Simulation summary

At the r2SCAN level, wz-GaN with a cation-site Gd concentration of 4.17% (σ = 0, single SQS configuration, Ga46Gd2N48) (remark: the same calculation in r2SCAN+rVV10 missed its lab check) shows an optical permittivity perpendicular to c of 5.52 and an optical permittivity along c of 5.66.